Computed values

Calculations on a C dangling bond back-bonded to three Si atoms near the interface of SiO2 on the polar (0001) and (000-1) faces of 4H-SiC (0.8 Å into the 4H-SiC from interface 2, the C face, (000-1), of 4H-SiC against SiO2, total charge 0, reaction: C• + HF → C-F + H) with HISS (remark: one path at one site in one model; not checked against measurements) yield an energy of the initial state relative to the neutral dangling bond alone and HF in the gas of 0.18 eV, an energy of the transition state relative to the neutral dangling bond alone and HF in the gas of 3.30 eV, an energy of the final state relative to the neutral dangling bond alone and HF in the gas of 2.21 eV and a reaction energy from separated reactants to separated products of 2.15 eV.
With r2SCAN meta-GGA, we obtain for a Si DB backed by three O atoms near the Si0.75Ge0.25(110)/SiO2 interface, Si0.75Ge0.25 strained to Si (4.3 Å into the amorphous SiO2 from interface 2, total charge 0, reaction: Si• + HF → Si-F + H) (remark: one path at one site in one model; not checked against measurements) an energy of the initial state relative to the neutral dangling bond alone and HF in the gas of -0.10 eV, an energy of the transition state relative to the neutral dangling bond alone and HF in the gas of 0.62 eV, an energy of the final state relative to the neutral dangling bond alone and HF in the gas of -1.06 eV and a reaction energy from separated reactants to separated products of -1.03 eV.
Calculations on Si_2O≡Si dangling bond near the Si(001)/Al2O3 interface (0.6 Å into the Si from interface 1, the upper (001) face of Si against Al2O3, total charge 0, reaction: Si• + HF → Si-F + H) with LC-ωPBE (remark: one path at one site in one model; the released atom ends up bonded, not free; not checked against measurements) yield an energy of the initial state relative to the neutral dangling bond alone and HF in the gas of -0.48 eV, an energy of the final state relative to the neutral dangling bond alone and HF in the gas of -0.73 eV and a reaction energy from separated reactants to separated products of -0.01 eV.